compound; space group; case; theory; remark; result
L10 FePd; P4/mmm; dilute W solute; r2SCAN; it replaces Fe; "heat of solution at saturation 0.85 eV; change of volume 2.8 Å³ per solute atom; solute moment -0.6 μB"
RhSnS; #14; (100) surface, top layer S, then Rh; r2SCAN; -; outer atoms move out from slab middle (S) -0.07 Å
RbTbS₂; #166; (101̄4) surface, top layer S, then RbTb, from the bulk band edges; r²SCAN+rVV10; 4f levels left out; ionization potential 4.91 eV
Al₇BN₈; #8; Be-on-B substitution; DD-RSH-CAM; further charges may be stable; "transition level above valence band (0/-1) 1.54 eV; transition level below conduction band (0/-1) 4.43 eV"
diamond cubic Si; Fd-3m; Zn on Si's site next to interstitial Fe; r2SCAN; -; "binding energy (positive if they attract) (Zn_Si(-1) + Fe_i(+1) → Zn_Si–Fe_i(0)) 1.35 eV; binding energy (positive if they attract) (Zn_Si(-2) + Fe_i(+1) → Zn_Si–Fe_i(-1)) 1.31 eV"
double perovskite Ba₂MgMoO₆; -; La-on-Ba substitution; HSE06; further charges may be stable; "transition level above valence band (+1/0) 3.08 eV; transition level below conduction band (+1/0) 0.38 eV"
B2 FeRh; -; (100) surface, top layer half a layer of Fe, then Rh; r2SCAN; -; "moment within spheres of topmost atoms (Fe) 3.46 μB; moment within spheres of topmost atoms (Rh) 1.08 μB"
FeCoB; #69; (111) surface, top layer Fe, then B; r2SCAN; -; surface energy 2.70 J/m²